{"compound": "Pb2Si3C3Sn2", "space_group": "P3m1, No. 156", "method": "rSCAN", "near-Fermi-level density of states (DOS, window half-width ≈ 0.2 eV) [states/eV per atom]": 0.307}